DFT results

CaPt<sub>3</sub>Cu<sub>2</sub> in P6/mmm, #191
functional: LAK
remark: doubtful
density of states within about 0.2 eV of the Fermi level: 0.439 states/eV per atom